DFT results

clean (110) surface of molybdenum, reaction NH3 → NH2* + H*, 1.12 nm² surface unit cell
functional: r2SCAN+rVV10
Bader charge of the reacting Mo atom at the transition state: 0.09 e
Bader charge of the reacting N atom at the transition state: -1.20 e
Bader charge of the reacting H atom at the transition state: 0.05 e